At the r2SCAN+rVV10 level, Sc₂Se₂S (space group C2/m) shows a formation energy of -2.05 eV per atom.
According to r2SCAN, LuBiO₃ (space group R3c) has a volume of 15.2 Å³ per atom.
At the r2SCAN+rVV10 level, KNd₂NbO₆ (space group C2/m) (remark: 4f levels left out) shows a computed band gap of 4.05 eV.
According to r2SCAN, DyCoSi₂ (space group Cmcm) has a formation energy of -0.76 eV per atom.
At the r2SCAN+rVV10 level, BeGeSb₂ (space group I4̄2d) shows a bulk modulus of 60 GPa.
According to r2SCAN, the (102) facet of Ru₃Si (space group P4/mmm) has a work function of 5.12 eV.
At the r2SCAN level, the (100) facet of AuRuTe₄ (space group P2/m) shows a surface energy of 0.39 J/m².
At the r2SCAN level, YCu₂Ga₂ (space group P4/nmm) shows a formation energy of -0.49 eV per atom.
According to r2SCAN+rVV10, the (111) facet of HfRhCu₂ (space group I4/mmm) has a surface energy of 2.39 J/m².
At the an optimally tuned hybrid (PBE-based) level, Li₂InAlTe₄ (space group I4̄) shows a tuned share of exact exchange at short range of 37.7 % and a spread of the Wannier function that it's tuned on of 2.95 Å².
According to r2SCAN, Fe₇Co₂ (space group P3̄m1) has an energy of the cheapest swap of two unlike atoms of -0.14 eV.
At the r2SCAN level, Lu4Zr3O12 (space group P-1) shows a depth of the self-trapped electron's level of 1.54 eV, an electron self-trapping energy of 0.54 eV and a depth of the level of an electron self-trapped on Zr of 1.54 eV.
According to r2SCAN, SrGe₇P₁₀ (space group P1) has an electronic permittivity by r2SCAN of 11.82.
At the r2SCAN level, Ag₂SiTe₂S (space group Cmc2₁) shows a density of 5.45 g/cm³, an energy above competing phases of 96 meV/atom and a cohesive energy of 3.16 eV/atom.
At the r2SCAN+rVV10 level, In₂BiP (space group I4̄2d) shows a density of 6.29 g/cm³, an energy above competing phases of 37 meV/atom, a cohesive energy of 3.00 eV/atom and a states at Fermi level of 0.00 per eV per atom.
According to r2SCAN+rVV10, Na₂Mg₃F₈ (space group C2/m) has a formation energy of -3.60 eV per atom.